Ni3Al (P-3m1)
functional: DFT (PBE)
net magnetization: 0.00 Bohr magnetons per atom
measured: Ni3Al (Pm-3m): saturation moment per atom 0.0563 μB (magnetization measurement)